Simulation summary

baddeleyite-type hafnium dioxide, interstitial Cu atom (Cuᵢ), overall spin moment 1 μB when the defect charge is 0, 0 μB when it is -1 by DD-r2SCAN (remark: one charge is never the lowest (negative U)) -> (0/−) level relative to the valence band maximum 5.26 eV, (0/−) level's depth below the conduction band minimum 1.32 eV